Crystal & Space group & Case & Method & Result \\
\hline
BaGeSi & Pmn2_1, No. 31 & temperature: 300 & DFT-HSE06 & κ_L along the highest-κ_L direction (BTE, HSE06, 300 K) 1.13 W/m-K; HSE06-BTE average κ_lat at room temperature with no isotope scattering 1.01 W/m-K; proportion of heat-carrying phonon scattering due to 4-phonon interactions at room temperature (Peierls-Boltzmann equation, HSE06 hybrid functional) 6.3 %; κ-weighted median phonon MFP (HSE06, BTE, 300 K) 26.7 nm; BTE-calculated a-axis lattice thermal conductivity κ_L at room temperature at the HSE06 level 1.13 W/m-K; lattice thermal conductivity along the b axis at room temperature from the Boltzmann transport equation with HSE06 0.87 W/m-K \\
GaTeCl & Pnnm, No. 58 & - & HSE06+D3 & formation enthalpy -0.8 eV per atom \\
ScGa(BO3)2 & R-3, No. 148 & temperature: 300 & DFT-HSE06 & HSE06 κ_ph(300 K) along the crystallographic c axis from the Peierls–Boltzmann equation 12.31 W/m-K \\
Tl2RuO4 & Pnma & - & DFT-HSE06 & calculated E_g (direct) 2.13 eV \\
TaReB(201) & Pmma, No. 51 & - & DFT-r2SCAN & work function 4.8 eV \\
Lu2ZrN3 & I4/mmm, No. 139 & spin-orbit: if heavy & the Boltzmann equation for a metal (on r²SCAN's electron-phonon coupling, with PBEsol's spin-orbit correction) & ρ_ph(300 K) from r2SCAN with any SOC correction 14.79 μΩ-cm; lowest principal resistivity ρ_min at room temperature (phonon scattering only) 14.01 μΩ-cm; ρ_max/ρ_min over crystal directions 1.09; electron MFP at room temperature (r²SCAN, incl. SOC correction if any) 11.1 nm; electron transport relaxation time τ_tr at room temperature (Drude model, r2SCAN, incl. any SOC correction) 10.9 fs; ρ(300 K) for 8 nm × 8 nm wire (r2SCAN, SOC-corrected where applicable) 27.3 μΩ-cm \\
LiTaO2 & P6_3/mmc, No. 194 & temperature: 300 & DFT-r2SCAN & c-axis lattice thermal conductivity at room temperature from the Boltzmann transport equation with r2SCAN 8.07 W/m-K \\
NaInSn3Ge2 & P21212 & temperature: 300, bands: hse06, carriers: electrons, doping: 19 & phonons at Γ and the response to a field (r²SCAN) & ε_s (AMSET input) 22.7; effective polar optical phonon energy 11 meV \\
V2Ir2Ge9 & Imm2 & - & DFT-HSE06 & calculated E_g (direct) 0.93 eV; ρ 7.30 g/cm3; formation energy with respect to competing phases 103 meV/atom \\
Cs2AgAlSb2 & Ibam & - & r²SCAN+rVV10 & net magnetization 0.0 μB per atom \\
Ta5Al3(112) & P-4m2, No. 115 & - & DFT-r2SCAN & surface energy γ 2.2 J/m² \\
BiMo3Te3 & Imma & - & r²SCAN+rVV10 & ρ 7.50 g/cm3; formation energy with respect to competing phases 19 meV/atom; cohesive energy 4.21 eV per atom \\